First-principles data

Compound	Space group	System	Functional	Remark	Result
amorphous In-Zn oxide (In:Zn = 1:3)	-	Zn atom (bonded to 3 O; to 4 O without the defect; 2.13 Å from the defect) at an O vacancy with one H 4.1 Å away (charge -1; as H on metal; the missing O was bonded to 1 In and 3 Zn; the metals nearest to the vacant site are In at 1.4 Å, Zn at 1.8 Å, Zn at 2.1 Å, Zn at 2.7 Å and Zn at 3.3 Å)	r²SCAN	not checked against measurements; a learned potential made the glass; it may ionize in a larger cell; metals trap two of the electrons, and in HSE06 such forms are almost never as stable as charge +1; without the cell's charged background, about 0.2 eV higher per unit of positive charge; with the core hole its sign may differ	initial-state Zn 1s binding-energy shift (relative to its element's mean in the defect-free film) 0.42 eV; initial-state Zn 1s binding-energy shift (relative to the same atom without the defect) 0.81 eV
Si-substituted GaP (F-43m, 3.12% Si occupancy on the Ga site, 7.7×10²⁰ cm⁻³)	-	neutral dopants in a periodic supercell, undoped r2SCAN lattice parameters, without SOC	LAK on r²SCAN geometries	the same calculation in HSE06 missed its lab check	optical effective mass (undoped host with as many electrons in rigid bands) 0.443 m_e; unscreened plasma energy (undoped host with as many electrons in rigid bands) 1.55 eV
oxygen vacancy (V_O) in amorphous gallium zinc oxide with Ga:Zn = 1:5	-	150-atom cell, configuration 1	r²SCAN + transition-state theory	a learned potential made the glass; not checked against measurements	log10 of the diffusivity's Arrhenius prefactor in cm²/s (charge +2, 100 to 400 °C) -1.4
titanium monosilicide	No. 62	Si lattice sites left vacant at random, defect concentration 6% on the Si sublattice, 3.1 per 100 sites overall, FM starting configuration	GGA-PBEsol	relaxed without spin	density of states at the Fermi level 0.56 states/(eV atom)
low-density non-crystalline InGaZnO4 (mass density 5.24 g/cm³)	-	Ga atom (bonded to 5 O; 3.65 Å from the defect) at an O vacancy with one H 2.5 Å away (charge -1; as H on metal; the missing O was bonded to 2 In and 2 Zn; the metals nearest to the vacant site are In at 1.7 Å, Zn at 1.8 Å, In at 2.1 Å, Zn at 2.3 Å and Ga at 3.4 Å)	r²SCAN	such values missed their lab check; a learned potential made the glass; it may ionize in a larger cell; metals trap two of the electrons, and in HSE06 such forms are almost never as stable as charge +1	quadrupole coupling C_Q of ⁷¹Ga 20.3 MHz; field-gradient asymmetry η 0.40
amorphous oxide of In and Ga in the atomic ratio 1:5	-	O atom (bonded to 3 Ga at 1.85 to 1.95 Å), defect-free, melt-quenched sample 7	LAK on r²SCAN geometries	such values missed their lab check; a learned potential made the glass	quadrupole coupling C_Q of ¹⁷O 6.28 MHz
baddeleyite-type hafnium oxide	-	nearest-neighbor Lu_Hf–Lu_Hf pair, total magnetic moment 0 μB for q = 0 and 1 μB for q = -1, metastable configuration at q = -1	HSE	one charge is never the lowest (negative U); the carrier changes its orbital on the way; one vibration describes it poorly; the host also self-traps holes; from an extrapolated curve; such barriers missed their lab check, and real ones can be far lower	classical capture barrier from the configuration-coordinate curves (hole capture at charge -1) 0.83 eV; Marcus capture barrier (hole capture at charge -1) 0.26 eV
α-quartz SiO2(0001) with 9.7 geminal silanols per nm², after 6.3 exchanges per nm² of OH for Cl	-	one impact of a neutral 25 eV Ar atom, incident along the normal, aimed at a point 0.1 Å from the highest Si atom, on a line that passes 1.97 Å from Cl 2.7 Å above the top and 1.32 Å from H 1.7 Å above the top, slab at 0 K	r²SCAN molecular dynamics	the total energy wasn't well conserved; one trajectory, not a mean	greatest recoil energy of any of the slab's Si atoms 1.68 eV; greatest recoil energy of any of the slab's O atoms 3.18 eV; greatest recoil energy of any of the slab's Cl atoms 14.45 eV; greatest recoil energy of any of the slab's H atoms 0.34 eV
Si–H bond oxidation by peracetic acid (PAA) in water for the SiH(GeH3)2-H cluster model of SiGe	-	one-step oxidation, [etchant] = 1 M, 3 extra explicit H2O	PBE0-D3(BJ)/SMD//B3LYP-D4	this method missed its lab check	Gibbs energy of the transition state relative to the separated reactants (Si-O forms, H-O forms, Si-H breaks, O-O breaks and H transfer, 25 °C) 121.1 kJ/mol
bare (111) surface of cubic bixbyite In2O3	-	C atom (bonded to 3 H and Si; C-Si 1.85 Å) of intact adsorbed SiMe2(NMe2)2, adsorbed at an areal density of 0.56/nm²	r²SCAN on r²SCAN+rVV10 geometries	-	Bader charge of C (ground state) -0.75 e; Bader charge of C (with the core hole, counting its charge) -1.45 e; adsorbate's gain of Bader electrons with the core hole (which overstates the charge transfer) 0.13
CuAu-I ordered In0.5Ga0.5As	-	Cr_Ga, chemically ordered alloy, most stable configuration at every charge state	r²SCAN	not checked against measurements	relaxation volume (charge -1, Fermi level at the valence band top) 1.7 Å³; relaxation volume (charge -1, Fermi level at the conduction band bottom) -13.7 Å³; slope of the formation energy with tensile biaxial strain in the (001) plane (charge -1, Fermi level at the valence band top) -48 meV/%; slope of the formation energy with tensile strain under uniaxial stress along [100] of the tetragonal cell (charge -1, Fermi level at the valence band top) -24 meV/%
reaction Ir(acac)(CO)* → Ir(acac)* + CO* on Ir(100)	-	acac: acetylacetonate	r²SCAN+rVV10//rev-vdW-DF2	this method puts whole depositions too far uphill	reaction energy (each species adsorbed separately) -0.22 eV
Ge(OH)3-GeH3 as a germanium cluster model, Ge-Ge bond oxidized by H2O2(aq) with HCl(aq)	-	stepwise oxidation mechanism, with 3 additional explicit waters, etchant as a preformed complex at 1 M	LC-ωPBE-D3(BJ)/SMD//B3LYP-D4	this method missed its lab check; the change with temperature is unreliable; a lower path may exist; ωB97M-V's barriers for Ge and SiGe are far above those from measured etch rates	log10 of the Eyring rate per bond in s⁻¹ (80 °C, 1 mol/L of preassociated etchant) -11.7
diffusion of the pair of substitutional Ge and a vacancy on Ni sites along the Σ5 (310)[001] symmetric tilt grain boundary in CsCl-type NiAl	-	-	r²SCAN	not checked against measurements; a lower path may exist	migration barrier (along [001]) 1.16 eV
nickel monosilicide	No. 62	interstitial O (O_i) diffusion, slowest direction, parallel to [100]	r²SCAN + harmonic transition-state theory	not checked against measurements	log10 of the diffusivity in m²/s (100 °C) -18.7; log10 of the diffusivity in m²/s (400 °C) -13.2; log10 of the diffusivity in m²/s (800 °C) -10.7; activation energy of diffusion (Arrhenius slope at 400 °C) 0.90 eV; log10 of the diffusion prefactor D0 in m²/s (400 °C) -6.4
ordered Hf0.5Zr0.5O2	No. 7	nearest-neighbor F_O–Sr_Hf pair, polar orthorhombic phase, Hf and Zr in alternate (001) planes, charge 0, spin 1/2, on the O site with 2 Hf and 1 Zr at a mean 2.11 Å, about C1 symmetry, nucleus: O with 1 Hf at 2.01 Å, 1 Zr at 2.14 Å, 1 O at 2.26 Å and 1 Sr at 2.52 Å, 2.26 Å from the atom with the most spin	HSE	this charge is never the stable one; the defect's images may have set the spin's place	principal ¹⁷O hyperfine value (smallest in size) 22.6 MHz; principal ¹⁷O hyperfine value (middle in size) 24.0 MHz; principal ¹⁷O hyperfine value (largest in size) -196 MHz; core-polarization part of the isotropic ¹⁷O hyperfine coupling 63.1 MHz
tungsten mononitride	No. 221	chlorine trapped by the tungsten vacancy, Cl in a W vacancy surrounded by 3 W and 7 N, N host atoms displaced from ideal sites, vacancy creation included, Cl supplied by HCl decomposition to H2, removed W to pure W	r²SCAN+rVV10 on rescaled r²SCAN geometries	not checked against measurements	solution energy (without zero-point energy) 3.97 eV; solution energy (with zero-point energy from r2SCAN) 3.98 eV
gaseous Al(dmap)Cl2	-	dmap: 1-dimethylamino-2-propoxide	ωB97X-D3(BJ)	-	dipole moment 6.96 D
Zn monomer on monolayer MoSe2	-	-	HSE06+D3(BJ)//r²SCAN+rVV10	the same calculation in r2SCAN+rVV10 missed its lab check on metal adatoms	adsorption energy from the free atom (negative if bound) -0.445 eV
SiH3CH3* → SiH2CH3* + H* step on Si-terminated t-WSi2(112) at a CH3 precoverage of 4.8 nm⁻²	-	slab cell with a surface area of 1.24 nm²	optB88-vdW//rev-vdW-DF2	the same calculation in rev-vdW-DF2 missed its lab check on clean surfaces' barriers; the surface itself rearranges; the layer rearranges into a higher form than its reference, and a lower one may exist; the barrier may be too low, as DFT didn't follow the whole path; DFT didn't follow the whole path	activation barrier from the adsorbed reactant 0.90 eV; reverse activation barrier from the separately adsorbed products 1.11 eV; energy of the transition state relative to the gas-phase reactant 0.59 eV
hydroxylated (0001) surface of wurtzite ZnO with 5.6 bridging OH groups per nm²	-	O atom (in C4H10AlO; bonded to C and Al, and to Zn of the surface) of the adsorbed product of the step O-H* + AlMe2(OiPr) → O-AlMe(OiPr)* + CH4, adsorbed at an areal density of 0.92/nm²	r²SCAN ΔSCF on r²SCAN+rVV10 geometries	its lab check passed, but had no case like this; the slab has an unscreened polarization field; the slab's own field lowers the top's lines by roughly 0.2 eV against the substrate's; the product may have lower forms	core-level O 1s binding energy (from the vacuum level of the adsorbate-free surface, calibrated to one measured line) 534.77 eV; core-level O 1s binding-energy shift (relative to the substrate's own line) 1.49 eV; initial-state part of the O 1s shift (relative to the substrate's own line) 0.52 eV
otherwise Cl-terminated Si(001)-(2×1)	-	reaction BH3(g) → BH2* + H* (dissociative adsorption) at the two atoms of one dimer (bare Si and bare Si), in-plane supercell area 2.36 nm²	HSE06-D3(BJ)//r²SCAN+rVV10	r2SCAN+rVV10 missed its lab check on barriers; a higher saddle may lie on the way; the saddle covers only a later part of the step; the saddle covers only part of the step	reverse barrier 0.05 eV
gaseous TeMe(NEt2)	-	name: (diethylamido)(methyl)tellurium	binary-encounter-Bethe (BEB) theory on G0W0 levels//ωB97X-D3(BJ)	not checked against measurements	electron energy at the peak of the ionization cross section 66 eV
O vacancy in the vicinity of the a-SiO2/a-La2O3 interface	-	in the amorphous La2O3, 6.1 Å away from interface 1	HSE	one site in one model; shallow levels aren't counted; a nearby site is lower; a lower state of another sort isn't counted; includes a wider rearrangement of the stack; a lower structure may be missing	stable charge with the Fermi level at the VBM of amorphous La2O3 2 e; stable charge with the Fermi level at the CBM of amorphous La2O3 -1 e
Cu diffusion along the coincidence interface of Ru(0001) with two sheets of graphene	-	13:16 surface unit cell match, twist angle 13.9°, graphene strain -1% and -1%	RPBE+D4	the same calculation in r2SCAN missed its lab check; an idealized interface; its electronic state is unsure; its dispersion energy is unsure	migration barrier of the pair of substitutional Cu and a vacancy on Ru sites (along [2-1-10]) 1.71 eV; migration barrier of the pair of substitutional Cu and a vacancy on Ru sites (along [01-10]) 1.71 eV
CoSi2	Fm-3m	Ga on Si's site	optB86b-vdW on r²SCAN geometries	not checked against measurements	solution energy (against bulk Ga and bulk Si) 0.68 eV
tetragonal rutile tin dioxide	-	C_O, total magnetic moment 1 μB for q = +5 and 0 μB for q = +4, metastable configuration at q = +4	DD-r²SCAN	it has rearranged away from the named sites; one charge is never the lowest (negative U); the same atoms are lower as another defect; an unsure charge correction	transition level above valence band (+5/+4) 1.94 eV; transition level below conduction band (+5/+4) 2.05 eV
interstitially incorporated O close to where the SiO2 film meets the 4H-SiC(1-100) substrate	-	0.0 Å into 4H-SiC from interface 2, bonded to 1 C + 1 Si at charge +1 and to 2 Si at charge -2	TASK	one site in one model; its rebonding leaves an atom further out short of a bond; its depth differs with its charge; the same calculation in HSE06 missed its lab check	effective correlation energy U (charge 0) 1.87 eV
Ga dangling bond back-bonded to three N atoms near the interface of SiO2 on the polar faces of Al0.25Ga0.75N	-	0.6 Å into the Al0.25Ga0.75N from interface 1, the metal face, (0001), of Al0.25Ga0.75N against SiO2, total charge 0, reaction: Ga-H → bare Ga + H on a nearby anion	r²SCAN + harmonic transition-state theory	one path at one site in one model; only H's modes are counted, with one too many at the saddle; no tunnelling; not checked against measurements	kinetic isotope effect on the forward rate, hydrogen over deuterium (at 125 °C) 1.3; kinetic isotope effect on the forward rate, hydrogen over deuterium (at 400 °C) 1.2
adsorbate-free RuAl(110)	-	ordered monolayer of the phosphonic acid C4H11O3P (R-PO(OH)2 → RPO3* + H2, R = butyl), molecular coverage 3.19 nm⁻², 2 per periodic cell	r²SCAN+rVV10 on rev-vdW-DF2 geometries	this kind of calculation missed its lab check; r2SCAN+rVV10's magnetism here may be an artefact; such changes were mostly too negative; the molecules pull a cation off the surface, and may etch it	change in work function on coating -1.43 eV
nickel disilicide	No. 225	vacancy-mediated Bi diffusion, Si-site substitutional–vacancy pair, vacancy also on the Si site	PBEsol on r²SCAN geometries	the same calculation in r2SCAN missed its lab check; an upper bound	activation energy of diffusion at a fixed vacancy concentration 0.59 eV
amorphous In-Zn oxide (In:Zn = 1:2)	-	In atom (bonded to 6 O; 3.89 Å from the defect) at an O vacancy (charge 0; the missing O was bonded to 2 In and 2 Zn; nearest metals In at 1.7 Å, Zn at 2.1 Å, Zn at 2.4 Å, In at 2.6 Å and Zn at 3.2 Å)	r²SCAN	such values missed their lab check, which had only other elements; a learned potential made the glass; it may ionize in a larger cell	quadrupole coupling C_Q of ¹¹⁵In 148 MHz; field-gradient asymmetry η 0.40